Computed values

1. Pb3O4 in P42/mbc, Fe substituting for Pb (3-fold site), 1 in 12: HSE06 (remark: doubtful: it includes the strain energy of another functional's geometry) substitution energy -0.52 eV